DFT results

With DFT (PBE), we obtain for a 2D slab of WS2 (tungsten disulfide) (uniaxial strain of +1% in the sheet plane, transverse to the shortest primitive vector) a frequency of the lowest Γ-point optical mode (negative values denote imaginary frequencies) of 286.2 cm-1.
Calculations on CoPt3Ni4Si8 [#8] with SevenNet-0 (machine-learned potential) yield a frequency of the lowest Γ-point optical mode (negative values denote imaginary frequencies) of 51.51 cm-1.
With DFT-LDA, we obtain for MgAl2 [#164] (fixed CdAl2 cell) a frequency of the lowest Γ-point optical mode (negative values denote imaginary frequencies) of 119.6 cm-1.
Calculations on HgZn2SeTe2 [#156] (-1.2% isotropic strain within the (0001) plane) with Stillinger-Weber (force field) yield a frequency of the lowest Γ-point optical mode (negative values denote imaginary frequencies) of 41.74 cm-1.
Calculations on CuAgCl2 [#115] with PBE+D4 yield a frequency of the lowest Γ-point optical mode (negative values denote imaginary frequencies) of -83.08 cm-1.
With SevenNet-l3i5 (machine-learned potential), we obtain for Pd2GeSi [P4/mmm] (remark: doubtful: it relaxed to a cell whose proportions differ from the given one's by over 8%) a frequency of the lowest Γ-point optical mode (negative values denote imaginary frequencies) of -64.30 cm-1.
With DFT (PBE), we obtain for CdPtF6 [R-3] (on the lattice of ZnPtF6) a frequency of the lowest Γ-point optical mode (negative values denote imaginary frequencies) of 121.5 cm-1, a mean high-frequency relative permittivity of 3.133, an isotropically averaged refractive index n(λ → ∞) of 1.770 and a birefringence (ne − no) of 0.019.
Calculations on MgZnSe2 [#156] (-1.6% isotropic strain within the (0001) plane) with DFT (PBEsol) yield a frequency of the lowest Γ-point optical mode (negative values denote imaginary frequencies) of 48.11 cm-1.
With DFT (PBE), we obtain for zincite (zinc oxide) (ε_[11-20] = +1%, uniaxial) a frequency of the lowest Γ-point optical mode (negative values denote imaginary frequencies) of 90.56 cm-1.
With GFN1-xTB (tight binding), we obtain for In3PAs2 [#119] a frequency of the lowest Γ-point optical mode (negative values denote imaginary frequencies) of 23.30 cm-1.
Calculations on Sr2CP2Cl2 [#12] with DFT (PBE) yield a frequency of the lowest Γ-point optical mode (negative values denote imaginary frequencies) of 47.18 cm-1, a mean high-frequency relative permittivity of 4.657 and an isotropically averaged refractive index n(λ → ∞) of 2.158.
Calculations on CuAu-ordered Ga2SbAs [P-4m2] (+1.6% biaxial strain in the (110) plane, other dimensions held) with DFT (PBE) yield a frequency of the lowest Γ-point optical mode (negative values denote imaginary frequencies) of 63.03 cm-1.
Calculations on CoAgInSb [#31] with PET-OMat-S (machine-learned potential) yield a frequency of the lowest Γ-point optical mode (negative values denote imaginary frequencies) of 41.30 cm-1.
Calculations on ZnCdB4H16 [Cmm2] with PET-OMat-S (machine-learned potential) yield a frequency of the lowest Γ-point optical mode (negative values denote imaginary frequencies) of -91.46 cm-1.
With PET-OMat-S (machine-learned potential), we obtain for KBS2 (potassium metathioborate) [#160] a frequency of the lowest Γ-point optical mode (negative values denote imaginary frequencies) of -74.10 cm-1.
With rev-vdW-DF2, we obtain for B2NP [#187] a frequency of the lowest Γ-point optical mode (negative values denote imaginary frequencies) of -206.4 cm-1.
Calculations on KLiAu2S2 [Amm2] (+1.6% biaxial strain in the (001) plane) with r2SCAN+D3(BJ)-ATM yield a frequency of the lowest Γ-point optical mode (negative values denote imaginary frequencies) of -171.9 cm-1.
Calculations on rock-salt ScN [Fm-3m] (+1.5% biaxial strain in the (001) plane) with DFT (PBEsol) yield a frequency of the lowest Γ-point optical mode (negative values denote imaginary frequencies) of 254.0 cm-1.
Calculations on β-tin Ge [I41/amd] with DFT-LDA yield a frequency of the lowest Γ-point optical mode (negative values denote imaginary frequencies) of 73.40 cm-1.
Calculations on LuAl3O6 [R3] with DFT (PBEsol) yield a frequency of the lowest Γ-point optical mode (negative values denote imaginary frequencies) of 154.1 cm-1, a mean high-frequency relative permittivity of 3.717, an isotropically averaged refractive index n(λ → ∞) of 1.928 and a birefringence (ne − no) of -0.036.
With DFT-LDA, we obtain for Bi2Pd [I4/mmm] (-1.2% biaxial strain in the (001) plane) a frequency of the lowest Γ-point optical mode (negative values denote imaginary frequencies) of 47.89 cm-1.
With DFT (PBEsol), we obtain for In4PAs3 [Cm] a frequency of the lowest Γ-point optical mode (negative values denote imaginary frequencies) of 38.54 cm-1.
Calculations on Na2MgZn [P63/mmc] (on the lattice of Na2MgCd) with DFT-LDA yield a frequency of the lowest Γ-point optical mode (negative values denote imaginary frequencies) of 45.51 cm-1.
Calculations on NaAgBr2 [#123] (fixed NaAgCl2 cell) with DFT (PBEsol) yield a frequency of the lowest Γ-point optical mode (negative values denote imaginary frequencies) of 19.25 cm-1, a mean high-frequency relative permittivity of 5.099, an isotropically averaged refractive index n(λ → ∞) of 2.258 and a birefringence (ne − no) of 0.007.
Calculations on BaSrOTe [#123] with MACE-MPA-0+D3(BJ) (machine-learned potential) yield a frequency of the lowest Γ-point optical mode (negative values denote imaginary frequencies) of -146.3 cm-1.
Calculations on ZnSnO3 (zinc metastannate) [#160] (-1.2% isotropic strain within the (0001) plane) with DFT-LDA yield a frequency of the lowest Γ-point optical mode (negative values denote imaginary frequencies) of 121.5 cm-1.
With DFT (PBE), we obtain for wurtzite magnesium oxide [#186] (+2% isotropic strain within the (10-10) plane) a frequency of the lowest Γ-point optical mode (negative values denote imaginary frequencies) of 175.9 cm-1 and a mean high-frequency relative permittivity of 3.001. As measured, unstrained MgO (phase not stated) has an electronic permittivity of 2.95 (optical frequencies).
Calculations on TiSiC2 [#160] (+2% isotropic strain within the (0001) plane) with r2SCAN meta-GGA yield a frequency of the lowest Γ-point optical mode (negative values denote imaginary frequencies) of 189.7 cm-1, a mean high-frequency relative permittivity of 11.47 and an isotropically averaged refractive index n(λ → ∞) of 3.387.
With SevenNet-0 (machine-learned potential), we obtain for NaFeSn [#194] (remark: not the ground state) a frequency of the lowest Γ-point optical mode (negative values denote imaginary frequencies) of 51.29 cm-1.
Calculations on Ba2OsCdC6 [#225] with MACE-MPA-0 (machine-learned potential) yield a frequency of the lowest Γ-point optical mode (negative values denote imaginary frequencies) of -214.0 cm-1.
With PET-OMat-S (machine-learned potential), we obtain for Sn2CdSeTe2 [#156] (fixed Sn2GeSeTe2 cell) a frequency of the lowest Γ-point optical mode (negative values denote imaginary frequencies) of 35.56 cm-1.
Calculations on alpha-lead(II) oxide (+2.25% isotropic strain within the (001) plane) with rev-vdW-DF2 yield a frequency of the lowest Γ-point optical mode (negative values denote imaginary frequencies) of 81.16 cm-1.